Computed values

With PBE+D3(BJ), we obtain for a sheet of VSSe (remark: doubtful) an E_form of -0.72 eV/atom. With DFT (LDA), we obtain for SnGeSTe (P4mm, No. 99) (remark: doubtful: it includes the strain energy of another functional's geometry) an E_form of -0.27 eV/atom. Calculations on V3Mn3SnPb (P3m1) (2 + 2 superlattice) with PET-OMat-S (machine-learned potential) yield an E_form of 0.13 eV/atom. With DFT-PBEsol, we obtain for Sn2Pb2Se2TeS (P4/mmm) (1 + 1 superlattice) an E_form of -0.42 eV/atom.